{"formula": "monoclinic Ag5 As2 Cu1 S8", "sg": "C2", "xc": "r2SCAN", "E_form [eV atom⁻¹]": -0.2}
{"formula": "monoclinic ordered Ba₀.₅Sr₀.₅In₂O₄", "sg": "Pm", "xc": "HSE06", "theoretical band gap [eV]": 3.6}